- Zr2ON2(20-1) (C2/m): r2SCAN+rVV10 semi-local DFT electron affinity (EA) 4.17 eV, semilocal ionisation potential IP = E_vac − EV 6.30 eV
- NbCrSi (P-62m): PBEsol modulus of rigidity 127 GPa, E 320 GPa
- Sr8PbY3Cu8Nb4O32 (Immm): r2SCAN magnetic moment 0.00 μ_B/atom
- SrPbTi2O6 (Amm2): r2SCAN bulk modulus B 105 GPa
- Ti2Ta2In(0001) (R-3m): r2SCAN surface energy 1.83 J m-2
- ZrCoGe(201) (Pnma): r2SCAN surface energy 2.01 J m-2
- LaSc3Te6 (P21/c): r2SCAN+rVV10 ρ_calc 5.53 g/cm³, signed distance to the hull of all other phases (positive above) 12 meV per atom, crystal binding energy relative to isolated atoms 4.74 eV atom⁻¹
- Sr7CuZr8(BO3)16 (P1): PBEsol (remark: the magnetic order is undecided) magnetic moment 0.01 μ_B/atom
- Pb5Ti5O14 (P1), neutral O-site vacancy: r2SCAN+U ΔM_tot per vacancy 2 μB
- SrMg5P4 (P-3m1): HSE06 calculated smallest direct band-gap energy Eg,dir 2.64 eV, calculated band gap including spin-orbit coupling 1.90 eV
- Bi2MgO6 (magnesium bismuthate) (P42/mnm), nonmagnetic calculation: r2SCAN ρ_calc 7.81 g/cm³, crystal binding energy relative to isolated atoms 3.98 eV atom⁻¹
- CsAgCO3 (Ibca): r2SCAN+rVV10 (remark: no self-trapped carrier was found) EST (hole) 0.00 eV
- LuAG garnet: the study of doping limits (r2SCAN, against HSE06's band edges) n-type Fermi-level pinning position below the conduction band edge 0.31 eV, p-type doping limit relative to the valence band maximum 0.83 eV
- FeNi4 (I4/m): r2SCAN magnetic moment 1.16 μ_B/atom; vs experimental value: Fe0.2Ni0.8 (alloy, Fm-3m): saturation moment per atom = 1.04 μB
- Ta5Mo4Mn (P4/mmm): r2SCAN volume 16.2 Å3/atom
- SmPdGa (Pnma): r2SCAN modulus of rigidity 23 GPa, E 63 GPa